BiHgO2Br (space group Pbcn)
functional: r2SCAN+D4
density: 8.53 g cm⁻³
energy relative to competing phases: 31 meV per atom

Br1 N1 Nb1 (space group Pmmn, orthorhombic)
functional: r2SCAN+rVV10
formation energy: -1.18 eV atom⁻¹

Ga3 Ir2 Mg3 (space group P6̄m2, hexagonal)
functional: DFT-PBE
V/N: 17.1 Å³ per atom

NaLi(BF4)2 (space group C2/m)
functional: r2SCAN0
V/N: 11.0 Å³ per atom

Be5 I10 Mg2 Se2 (space group P1, triclinic)
functional: DFT (r2SCAN)
density: 4.20 g cm⁻³
energy relative to competing phases: 65 meV per atom
cohesive energy: 2.94 eV atom⁻¹

Ta4Re3Si (space group I4/mcm)
functional: DFT (r2SCAN)
magnetic moment per atom: 0.00 μ_B/atom

Cl1 Cr2 S2 (space group Pnma, orthorhombic)
functional: DFT (r2SCAN)
density: 3.58 g cm⁻³
energy relative to competing phases: 37 meV per atom
cohesive energy: 3.93 eV atom⁻¹
Fermi-level density of states: 0.49 per eV per atom

As1 Ni1 Y1 (space group P6₃/mmc, hexagonal)
functional: DFT (r2SCAN)
density: 6.79 g cm⁻³
energy relative to competing phases: 39 meV per atom
cohesive energy: 5.05 eV atom⁻¹
Fermi-level density of states: 0.39 per eV per atom

Al2 Ni1 Sc1 (space group Cmcm, orthorhombic)
functional: DFT-PBE
V/N: 16.0 Å³ per atom

N1 Nb5 P3 (space group P6₃/mcm, hexagonal)
functional: DFT (r2SCAN)
density: 7.48 g cm⁻³
energy relative to competing phases: 167 meV per atom
cohesive energy: 6.17 eV atom⁻¹
Fermi-level density of states: 0.45 per eV per atom

CrVI2Cl2 (space group C2/c)
functional: r2SCAN+U+rVV10
magnetic moment per atom: 0.00 μ_B/atom

Be1 F5 Ni1 (space group P4/n, tetragonal)
functional: DFT (r2SCAN)
largest local moment: 0.77 μ_B
magnetisation μ_0M: 0.00 T

B5 Cr2 Eu1 Si1 (space group Imm2, orthorhombic)
functional: DFT-PBE
largest local moment: 6.46 μ_B
magnetisation μ_0M: 0.00 T
Fermi-level spin polarization magnitude: 0.0 %
lowest energy among non-FM spin configurations, referenced to FM: -7 meV per magnetic atom

Cs1 La1 Se4 Sn1 (space group P2₁, monoclinic)
functional: hybrid DFT (HSE06)
calculated lowest direct bandgap: 2.69 eV

O3 Rb3 Rh1 (space group Cmcm, orthorhombic)
functional: DFT (r2SCAN)
calculated band-gap energy: 1.11 eV

Cs1 F6 Hg2 K1 (space group P6₃/mmc, hexagonal)
functional: DFT (r2SCAN)
magnetic moment per atom: 0.00 μ_B/atom

Ge3 Ni2 Ta5 (space group C2/m, monoclinic)
functional: DFT (r2SCAN)
formation energy: -0.33 eV atom⁻¹

Ba1 S3 Sn1 (space group Pnma, orthorhombic)
functional: DFT (r2SCAN)
magnetic moment per atom: 0.00 μ_B/atom

Cu1 Ga1 Mn2 (space group P4/nmm, tetragonal)
functional: r2SCAN+rVV10
density: 7.50 g cm⁻³
cohesive energy: 3.69 eV atom⁻¹
Fermi-level density of states: 0.48 per eV per atom

Ce1 O6 Sr2 Zr1 (space group P2₁/c, monoclinic)
functional: r2SCAN+U
formation energy: -3.57 eV atom⁻¹

VOF (space group P42/m)
functional: DFT-PBE
V/N: 11.1 Å³ per atom

Ac1 La1 S3 (space group Pnma, orthorhombic)
functional: r2SCAN+rVV10
density: 5.83 g cm⁻³
energy relative to competing phases: -7 meV per atom
cohesive energy: 6.01 eV atom⁻¹

Be1 Hf1 (space group Pm3̄m, cubic)
functional: DFT-PBE
density: 10.23 g cm⁻³
cohesive energy: 5.15 eV atom⁻¹
Fermi-level density of states: 0.25 per eV per atom

K4ThO4 (space group C2/m)
functional: DFT (r2SCAN)
density: 4.00 g cm⁻³
energy relative to competing phases: 25 meV per atom
cohesive energy: 4.54 eV atom⁻¹